Simulation summary

Crystal	Space group	Functional	Atomic volume [Å^3/atom]
LaFeCN	P4/nmm, tetragonal	MACE-MPA-0 (machine-learned potential)	12.1